Simulation summary

With r2SCAN+DMFT at 600 K with a fixed double counting, we obtain for Mn2CoSn (space group Imm2, orthorhombic) a relative change in ρ at one-tenth of the assumed scattering rate of 1 %, a paramagnetic PF (DMFT, 600 K) of 0.0 μW/(cm K²) and a paramagnetic-state electron thermal conductivity at 600 K from dynamical mean-field theory of 7.3 W/(m K).